First-principles data

crystal & space group & system & functional & remark & result \\
\hline
tetragonal ordered CdTe₀.₅Se₀.₅ & #115 & V_Cd defect, growth conditions giving the lowest defect formation energy & r2SCAN+rVV10 with HSE06 band edges & further charges may be stable & defect formation energy E^f for a mid-gap Fermi level 1.69 eV \\
orthorhombic O2 Sr1 & #62 & N_O defect, 4c site at fractional coordinates (0.37, 0.25, 0.57), chemical potentials from the compound's predicted decomposition products & r2SCAN with HSE06 band edges & - & defect formation energy E^f for a mid-gap Fermi level 2.52 eV \\
orthorhombic K1 Na1 S1 & #62 & Cl_S defect & r2SCAN with HSE06 band edges & further charges may be stable & donor level (+1/0) above E_v 3.54 eV; donor ionization energy (+1/0) 0.07 eV \\
orthorhombic Au1 Ca1 In1 & #62 & (100) slab, Ca termination above In & DFT (r2SCAN) & - & WF 2.79 eV \\